Computed values

With r2SCAN+rVV10, we obtain for SnGeSeTe [P21/m] an electron effective mass of 0.21 electron masses. Calculations on MgTiO3 [R-3c] with SevenNet-l3i5 (machine-learned potential) yield a shear modulus (Hill average) of 87.51 GPa, a Young's modulus (Hill average) of 227.1 GPa, an elastic constant C11 of 349.4 GPa, an elastic constant C12 of 173.7 GPa, an elastic constant C13 of 109.2 GPa and an elastic constant C33 of 247.2 GPa.